{"compound": "Cu₂CaSrAs₂", "space_group": "P-3m1", "system": "(10-11) surface plane, terminated by half a plane of Ca, with Cu beneath, from the bulk band edges", "method": "HSE06", "CBM depth below vacuum [eV]": 1.91}
{"compound": "GaZn₂AgO₄", "space_group": "I-42m", "system": "(001) surface plane, terminated by half a plane of Zn, with 2 O beneath, from the bulk band edges", "method": "HSE06", "CBM depth below vacuum [eV]": 4.51}
{"compound": "Cs2GeCl6", "space_group": "Fm-3m", "system": "(111) surface, ending in Cs over 3 Cl, from the bulk band edges", "method": "HSE06", "CBM depth below vacuum [eV]": 3.95}
{"compound": "ZrSr₂O₄", "space_group": "Pbam", "system": "(101) surface plane, O-terminated, with O and Sr beneath, from the bulk band edges", "method": "HSE06", "CBM depth below vacuum [eV]": 0.20}